{"formula": "MeOH adsorbed on bare wurtzite ZnO(10-10)", "case": "0.75 intact molecules per nm²", "xc": "r2SCAN+rVV10", "shortest bond from adsorbate O to surface Zn [Å]": 2.03, "H-bond distance (shortest), adsorbate O-H donor, H···O acceptor [Å]": 1.57, "largest adsorption-induced change in O-H bond length [Å]": 0.057, "largest adsorption-induced change in C-O bond length [Å]": 0.016, "largest adsorption-induced change in C-H bond length [Å]": -0.004}